Computed values

When a (110) film of TiAu2Al (about 9 Å thick, with In for the outermost Al) is calculated with r²SCAN (remark: doubtful), the work function φ is 4.4 eV.
When the (010) surface of ZnSnO3 (Pnc2) (11.7 Å film) is calculated with HISS, the electron affinity (EA) is 4.0 eV.
We ran GGA-PBEsol on a (010)-oriented surface of orthorhombic Mn2Co3Al (Cmmm, No. 65) (17.8 Å film) and found that its specific surface energy is 3.1 J/m².
When the (10-10) surface of Ti3Ir2In3 (P-62m) (12.6 Å film) is calculated with r²SCAN, the specific surface energy is 1.9 J/m².
When the point defect Sb_S (site 4 of 4) in triclinic Cd4HgS4Se (P1, No. 1) (1 in 16) is calculated with HSE, the calculated width of the largest electronic gap close to E_F is 0.620 eV, the calculated HOMO-LUMO energy gap ΔE_HL is 0.216 eV and the maximum local spin moment is 0.263 μB.
When rocksalt indium monoarsenide (Fm-3m, No. 225) is calculated with GGA-PBEsol, the density of states N(E) averaged over approximately E_F ± 0.4 eV is 0.555 states/eV per atom.
We ran TASK on a (111)-oriented surface of antifluorite dipotassium polonide (4.8 Å film) and found that its valence band maximum below the vacuum level is 3.2 eV.
We ran r²SCAN on the point defect Mg_Ti (next to 1 Ti, 12 V and 3 Zr) in trigonal ZrTi3V8 (P3m1, No. 156) (1 in 9) and found that its a-axis lattice constant is 5.110 Å, its c lattice constant is 8.160 Å, its average bond length at the dopant site (16 nearest neighbors) is 3.121 Å and its relative variation of the volume per atom is 1.615 %.
We ran DD-r2SCANH on the point defect P_O (6-fold site) in orthorhombic Ca2Ga2O5 (Ima2, No. 46) (1 in 20) and found that its calculated width of the largest electronic gap close to E_F is 3.217 eV, its calculated HOMO-LUMO energy gap ΔE_HL is 3.217 eV, its cell spin magnetic moment is 1 μB and its maximum local spin moment is 0.404 μB.
We ran SevenNet-l3i5 (machine-learned potential) on a (11-20)-oriented surface of rhombohedral Ru2Co2NiAl5 (R-3m, No. 166) (8.2 Å film) and found that its specific surface energy is 1.8 J/m².
When tetragonal Ba2Ca2P2O (I4/mmm, No. 139) is calculated with GGA-PBEsol, the m_h* (harmonic average over directions) is 0.229 m_0.
When hexagonal CuZnAs (P63mc, No. 186) is calculated with r²SCAN, the mean atomic volume is 18 Å^3/atom.
When trigonal WMoPtAl9 (P312, No. 149) is calculated with HSE, the density of states N(E) averaged over approximately E_F ± 0.4 eV is 0.369 states/eV per atom.
When a two-dimensional (2D) nanosheet of monoclinic scandium orthotantalate (ScTaO4) (P2/m, No. 10) (1 layer) is calculated with HSE06+D3(BJ), the valence band maximum below the vacuum level is 9.1 eV.
When orthorhombic TaIr (Pmma, No. 51) is calculated with vdW-DF3-opt2, the density of states N(E) averaged over approximately E_F ± 0.4 eV is 0.779 states/eV per atom.
We ran HSE on a (11-20)-oriented surface of hexagonal Nb4AgSnC2 (P-6m2, No. 187) (6.3 Å film) and found that its work function φ is 3.7 eV.
We ran rev-vdW-DF2 on monoclinic zirconium triselenide (ZrSe3) (P21/m, No. 11) (remark: doubtful: the gap is so narrow that the bands may be crossed or inverted) and found that its calculated band-gap energy is 0.1 eV. In experiments on ZrSe3 (P21/m), the optical gap is 1.2 eV (ZrSe3 type, optical absorption).
When a (11-20)-oriented surface of rhombohedral Sc2SbTe (R3m, No. 160) (4.0 Å film) is calculated with MS0, the density of states N(E) averaged over approximately E_F ± 0.2 eV is 0.904 states/eV per atom.
When a (100)-oriented surface of tetragonal LaScRhSi2 (I-4m2, No. 119) (8.3 Å film) is calculated with HSE, the calculated band-gap energy is 0.0 eV.
When the point defect V_Ga× (site 1 of 2) in rhombohedral In2GaN3 (R3, No. 146) (24-atom cell, from the pure elements) is calculated with r2SCAN-L (remark: doubtful: it includes the strain energy of another functional's geometry), the defect formation energy is 6.9 eV.
We ran HSE12 on the (100) surface of In2AlN3 (I-4m2) (5.1 Å film) and found that its valence band maximum below the vacuum level is 5.8 eV.
We ran r²SCAN on monoclinic Pb2Sn2S2TeSe (C2/m, No. 12) and found that its heat of formation is -0.5 eV atom⁻¹.
When a (001)-oriented surface of clinopyroxene CaFeGe2O6 (10.4 Å film) is calculated with HSE, the net magnetization is 0.4 Bohr magnetons per atom.
When Co substituting for Ni in NiCu2O4 (Fddd) (1 in 4) is calculated with r²SCAN, the substitutional energy is -0.9 eV.